{"compound": "α-cristobalite SiO2(101) with 4.9 single silanols per nm²", "system": "band of the Si-O stretch of OH bonded to Si (mixed with the motion of the slab's own bonds; bend of OH bonded to Si; 5 modes per cell) at the reacting site before the step Hf-O-H* + TiCl4 → Hf-O-TiCl3* + HCl (earlier: HfCl4 binds at O-H and loses Cl as HCl, then H2O replaces the grafted group's Cl with OH, releasing HCl (three times)), 1.6 nm² cell", "method": "PBEsol", "remark": "not checked against measurements", "out-of-plane IR intensity per cell [km/mol]": 240}
{"compound": "β-Si3N4(0001) surface terminated with 6.0 NH2 and 6.0 NH per nm²", "system": "band of the rock of NH2 bonded to Si (one mode per cell) at the reacting site before the step N-H* + N-HfCl3* → (N)2HfCl2* + HCl (earlier: HfCl4 binds at N-H and loses Cl as HCl), 1.5 nm² surface cell", "method": "rev-vdW-DF2", "remark": "not checked against measurements; less sure, as it couples to atoms that were held", "out-of-plane IR intensity per cell [km/mol]": 0.5}
{"compound": "clean Si(100)-p(2×2) with buckled dimers", "system": "band of the rock of CH3 bonded to Si (mixed with the antisymmetric Si-C stretch of CH3 bonded to Si; the 2nd highest in wavenumber of 3 such; one mode per cell) at the reacting site after the step SiMe3Cl → SiMe3* + Cl*, 1.2 nm² surface cell", "method": "r2SCAN+rVV10", "remark": "not checked against measurements; the product may have lower forms", "out-of-plane IR intensity per cell [km/mol]": 0.9}
{"compound": "amorphous InGaZnO4 with 6.9 OH per nm²", "system": "band of the C-N stretch of NH bonded to C and Si (mixed with the rock of CH3 bonded to C; Si-N stretch of NH bonded to C and Si; one mode per cell) at the reacting site before the step O-H* + O-SiH2(NHtBu)* → (O)2SiH2* + tBuNH2 (earlier: SiH2(NHtBu)2 binds at O-H and loses NHtBu as tBuNH2), 1.2 nm² cell", "method": "PBEsol", "remark": "not checked against measurements; one small patch, and a learned potential made the glass", "out-of-plane IR intensity per cell [km/mol]": 3.6}